| Crystal | Space group | Functional | Result |
|---|---|---|---|
| NaLiTeO4 | I-4, no. 82 | GW (G0W0@HSE06) | calculated band gap Eg 6.88 eV |
| MgSe | R3m, no. 160 | PBEsol | static dielectric constant κ 7.3 |